DFT results

We ran r2SCAN+rVV10 on Ba3Bi2O [Pbam] and found that its calculated density is 6.69 g/cc, its energy above the lowest-energy combination of other phases is 28 meV/atom and its cohesive energy per atom is 4.12 eV/atom.

When Hf3Rh4Si4 [Immm] is calculated with DFT-r2SCAN, the volume is 15.3 A^3/atom.

We ran optB86b-vdW on ScAsTe [P4/nmm] and found that its calculated density is 6.25 g/cc, its energy above the lowest-energy combination of other phases is 11 meV/atom and its N(EF) is 0.33 per eV per atom.

When Al2GeTe [I-42d] is calculated with QSGW, the Eg^dir (QSGW) is 2.10 eV.

We ran DFT-r2SCAN on a (010)-oriented Sn8IrW7O32 surface [P1] and found that its surface energy γ is 0.43 J/m².

We ran HSE06+TS (on r2SCAN+rVV10's structures) on CrTiTe4 [C2/m] (scheme: MBD-FI, parts: layers) and found that its HSE06+TS exfoliation energy is 25.21 meV/Å^2.

We ran DFT-r2SCAN on TaVGeC [P-3m1] and found that its elongation of the equilibrium morphology is 1.18, its equilibrium crystal shape (ECS) flatness is 1, its percentage area of the main crystallographic form in the equilibrium habit is 38 %, its weighted surface energy of the Wulff shape is 1.996 J/m², its 5 nm particle formation energy is -0.301 eV/atom and its Wadell sphericity of the Wulff polyhedron is 0.94.

We ran DFT-r2SCAN on the (100) face of In2O2(TeO3) [P21/c] and found that its surface energy γ is 0.58 J/m².

When Ca3HgFe12Ti16O48 [R3] is calculated with r2SCAN+U, the B0 is 208 GPa.

When Ag2CdSnSeS3 [Cm] is calculated with DFT-r2SCAN, the B0 is 55 GPa.

We ran DFT-HSE06 on Na2Hg2Se3 [C2/c] and found that its calculated energy band gap is 1.14 eV.

We ran DFT-HSE06 on CuGa3As2Te2 [P-4m2] and found that its calculated Eg^dir is 0.93 eV.

We ran r2SCAN+rVV10 on a (101)-oriented SrInBi surface [Pnma] and found that its surface energy γ is 0.62 J/m².

When Cu12GaSi3 [P4/mmm] is calculated with DFT-r2SCAN, the formation enthalpy is -0.06 eV/atom.

When kesterite Cu2ZnSiS4 is calculated with DFT-r2SCAN, the net magnetization is 0.00 μB per atom.

We ran DFT-r2SCAN on TiNiP [Pnma] and found that its formation energy E_f of the most favorable swap defect between two different elements is 2.29 eV.